DFT results

Compound	Symmetry	Method	Softest optical mode frequency at q = 0 (negative if unstable) [cm^-1]
HfS₂	Pca2₁, No. 29	HSE	72.03
La₃NiAg₂	P4/mmm, No. 123	MACE-MPA-0 (machine-learned potential)	28.96